DFT results

| crystal | symmetry | system | theory | remark | result |
|---|---|---|---|---|---|
| La2PtPdP2 | P-6m2 | - | r²SCAN | - | lowest Γ-point phonon frequency excluding acoustic modes (imaginary reported as negative) 59.53 1/cm |
| iridium monoboride (IrB) | P6$_3$/mmc | - | HSE06 | - | cell volume per atom 10 Å3/atom |
| LaCuSb2 | P4/nmm | - | HSE06 | - | cell volume per atom 25 Å3/atom |
| TiZr$_3$N$_4$O$_2$ | Amm2 | - | LDA | doubtful | direction-averaged hole mass m$_h$ (harmonic mean) 0.568 m_e |
| ZrMo | P4/nmm | - | HSE06 | - | cell volume per atom 19 Å3/atom |
| RbCsS$_2$ | Pmc2$_1$ | - | optB88-vdW | - | cell volume per atom 32 Å3/atom |
| NbWIrCu | Pmm2 | - | PBEsol | - | electronic DOS in a window of about ±0.2 eV centered on the Fermi energy 0.613 states/eV per atom; Fermi velocity averaged over the Fermi surface 4.315 10⁵ m/s; Hill-averaged shear modulus G$_H$ 83.29 GPa; VRH-averaged elastic modulus E 226.5 GPa; free-carrier plasma energy averaged over all directions 5.118 eV; bulk resistivity × MFP, directional mean 9.829 10⁻¹⁶ Ω m² |
| La6LuScO2 | Fm-3m | +1% biaxial strain in the (001) plane, other dimensions held | PBEsol | without LO-TO splitting | highest Γ-point phonon frequency 333 1/cm |
| Cu$_2$Pd$_3$Ge | Cmmm | -3% [010] uniaxial strain | AM05 | - | cell volume per atom 13 Å3/atom |
| Al$_2$MgTe$_4$ | I422 | - | HSE06 | - | computed smallest valence-to-conduction band gap at the same k-point 0.432 eV |
| Ag$_2$Ti | P4/nmm | - | r²SCAN | - | electronic DOS in a window of about ±0.2 eV centered on the Fermi energy 0.514 states/eV per atom |
| GaTl$_2$La$_3$ | P$\bar{3}$m1 | - | PBEsol | - | elastic stiffness c33 101.7 GPa; elastic stiffness c44 17.43 GPa; Poisson's ratio (Hill) 0.339; aggregate compressional wave velocity V$_P$ 3.080 km/s; v$_t$ (polycrystal) 1.520 km/s; θ$_D$^el 165.9 K |